Computed values

tetragonal V7Pd (I4/mmm), substitutional platinum on the palladium site, sublattice concentration 1/4
functional: r2SCAN+rVV10
substitution energy: -1.40 eV

orthorhombic LaCu2Sb2S2O4 (Fmmm), substitutional zinc on the copper site, sublattice concentration 1/6
functional: rVV10
substitution energy: -0.94 eV

spinel Sc2ZnO4, substitutional indium on the zinc site, sublattice concentration 1/4
functional: GGA-PBEsol
substitution energy: 1.30 eV

tetragonal Sr2SnO4 (distrontium stannate) (P4_2/ncm), substitutional iron on the tin site, sublattice concentration 1/4
functional: r²SCAN
substitution energy: 1.36 eV

trigonal NbSnPtS6 (P3m1), substitutional tantalum on the platinum site, sublattice concentration 1/4
functional: HSE06
remark: doubtful: it includes the strain energy of another functional's geometry
substitution energy: -1.03 eV

LaAuZn2Si (C2), Sb substituting for Si, 1 in 5
functional: GGA-PBEsol
substitution energy: 0.01 eV

rhombohedral BeZn4Te5 (R3m), substitutional gallium on the zinc site (site 3 of 4), sublattice concentration 1/16
functional: GGA-PBEsol
substitution energy: 1.18 eV

rhombohedral Sc2CoSnO6 (R3), substitutional sulfur on the oxygen site (site 1 of 2), sublattice concentration 1/24
functional: GGA-PBEsol
substitution energy: 3.57 eV

cubic Li3LaNb4O12 (Im-3), substitutional bismuth on the niobium site, sublattice concentration 1/8
functional: r²SCAN
substitution energy: 5.06 eV

rhombohedral YZrN2 (R-3m), substitutional niobium on the zirconium site, sublattice concentration 1/7
functional: r²SCAN
substitution energy: 1.70 eV

α-Ti3C2Si, substitutional boron on the carbon site, sublattice concentration 1/16
functional: PET-MAD-S 1.6 (machine-learned potential)
substitution energy: 1.44 eV

Mg2PtGaO6 (R3), Ge substituting for Ga, 1 in 4
functional: MACE-MPA-0 (machine-learned potential)
substitution energy: -0.50 eV

CdI2-type hafnium(IV) telluride, substitutional palladium on the hafnium site, sublattice concentration 1/9
functional: PET-OMat-S (machine-learned potential)
remark: doubtful: it includes the strain energy of another functional's geometry
substitution energy: 2.27 eV

orthorhombic AgCuS (copper silver sulfide) (Cmcm), substitutional phosphorus on the sulfur site, sublattice concentration 1/8
functional: BLYP+D3(BJ)
remark: doubtful: it includes the strain energy of another functional's geometry
substitution energy: 1.06 eV

cubic CuZnAs (F-43m), substitutional cadmium on the zinc site, sublattice concentration 1/8
functional: LDA
remark: doubtful: it includes the strain energy of another functional's geometry
substitution energy: 0.35 eV

Bi2Sb2S3Se3, substitutional phosphorus on the antimony site (6-fold site) in a sheet, sublattice concentration 1/12
functional: GGA-PBEsol
remark: doubtful
substitution energy: 0.54 eV

3C-aluminium nitride, substitutional nickel on the aluminum site, sublattice concentration 1/27
functional: TM
remark: doubtful: it includes the strain energy of another functional's geometry
substitution energy: 4.99 eV

LaRhNiAl2 (Cmme), Ir substituting for Rh, 1 in 6
functional: GGA-PBEsol
substitution energy: 0.10 eV

orthorhombic PdNiIn4 (Fmmm), substitutional magnesium on the indium site, sublattice concentration 1/16
functional: GGA-PBEsol
substitution energy: -0.28 eV

3R-moly disulfide, substitutional vanadium on the molybdenum site, sublattice concentration 1/12
functional: LDA
remark: doubtful: it includes the strain energy of another functional's geometry
substitution energy: -0.25 eV

Ta2MoPd (P4/mmm), V substituting for Mo, 1 in 8
functional: r²SCAN
substitution energy: 0.27 eV

trigonal Ba3SSe2 (P-3m1), substitutional bromine on the sulfur site, sublattice concentration 1/4
functional: r²SCAN
substitution energy: 0.72 eV

rhombohedral Sr3InCrO6 (R-3c), substitutional thallium on the indium site, sublattice concentration 1/4
functional: vdW-DF2
remark: not the ground state; doubtful: it includes the strain energy of another functional's geometry
substitution energy: 2.18 eV

monoclinic Ti2PdSi2 (C2/m), substitutional arsenic on the silicon site (next to 3 Pd, 1 Si and 5 Ti), sublattice concentration 1/12
functional: r²SCAN
substitution energy: 0.46 eV

triclinic Ga4Al3As4Sb3 (P1), substitutional carbon on the arsenic site (site 3 of 4), sublattice concentration 1/8
functional: PET-MAD-S 1.6+D3(BJ) (machine-learned potential)
substitution energy: 2.47 eV

orthorhombic Ba2CuO3 (Immm), substitutional antimony on the copper site, sublattice concentration 1/5
functional: HSE06
substitution energy: -1.38 eV

gamma′-Pt3Al, substitutional cadmium on the aluminum site, sublattice concentration 1/8
functional: r²SCAN
substitution energy: 2.03 eV

monoclinic Al6AsSb5 (Cm), substitutional phosphorus on the antimony site (site 4 of 5), sublattice concentration 1/30
functional: GGA-PBEsol
substitution energy: -0.70 eV

chalcopyrite copper aluminum selenide, substitutional palladium on the copper site, sublattice concentration 1/16
functional: GGA-PBEsol
substitution energy: 0.92 eV

Y5Co2Si (Fmmm), Ca substituting for Y (5-fold site), 1 in 20
functional: PET-MAD-S 1.6 (machine-learned potential)
substitution energy: 0.51 eV

Mo3VSe3Te5 (P3m1), Ga substituting for Mo (site 2 of 3), 1 in 9
functional: rVV10
substitution energy: 2.39 eV

antiperovskite Ca3SnO (Pm-3m), As substituting for Sn, 1 in 8
functional: vdW-DF-cx
remark: doubtful
substitution energy: -0.31 eV